Simulation summary

1. rhombohedral Tl3WO3F3 (#146), at 4 GPa: HSE06 calculated minimum direct energy gap 4.430 eV, hole effective mass m_h* harmonically averaged over directions 2.044 m_e
2. tetragonal Cs3RbSe2 (#115), on the lattice of Cs3RbS2: B3PW91 calculated minimum direct energy gap 3.285 eV
3. KZn2F5 (Immm): HSE06 calculated minimum direct energy gap 6.765 eV
4. orthorhombic CsYHgSe3 (#63), +1.5% uniaxial strain along [010]: GW (G0W0 from HSE06) calculated minimum direct energy gap 2.761 eV [experiment: unstrained CsYHgSe3 (orthorhombic, Cmcm): band gap = 2.54 eV (single crystal, (001) face, measured on (001) crystal face)]
5. monoclinic H2CdF4 (#12): HSE06+D3(BJ) calculated minimum direct energy gap 6.622 eV
6. trigonal Cd3ZnS3Te (#156), +1% uniaxial strain along [11-20]: CAM-B3LYP calculated minimum direct energy gap 3.120 eV
7. tetragonal LiAgScAlS4 (#82): mBJ calculated minimum direct energy gap 2.891 eV
8. orthorhombic CaMn2O5 (#59), +2% uniaxial strain along [001]: M06-SX calculated minimum direct energy gap 2.468 eV, maximum local spin moment 2.981 μ_B